Calculated properties

According to DFT (PBEsol), the (100) surface of Pd3Bi (space group Pmma) (16.4 Å film) has a density of states within about 0.2 eV of the Fermi level of 0.495 states/eV per atom.